{"formula": "the reaction HCOOH* → HCO* + OH* on Ir(211) precovered with 1.6 (EtCp) per nm²", "case": "1.82 nm² cell", "xc": "optB88-vdW//rev-vdW-DF2", "remark": "not checked against measurements", "reaction energy (each species adsorbed separately) [eV]": -0.85}
{"formula": "the reaction CH3OH* → CH3O* + H* on Rh(211) precovered with 1.7 (EtCp) per nm²", "case": "1.78 nm² cell", "xc": "optB88-vdW//rev-vdW-DF2", "remark": "not checked against measurements", "reaction energy (each species adsorbed separately) [eV]": -0.48}
{"formula": "elementary step *HF → *F + *H on the Al-terminated (10-11) surface of Ni2Al3", "xc": "optB88-vdW//rev-vdW-DF2", "remark": "not checked against measurements", "reaction energy (each species adsorbed separately) [eV]": -2.31}
{"formula": "C2H5(ads) → CH3(ads) + CH2(ads) on NiAl(100) with Al termination", "xc": "r2SCAN+rVV10//rev-vdW-DF2", "remark": "not checked against measurements", "reaction energy (each species adsorbed separately) [eV]": -0.64}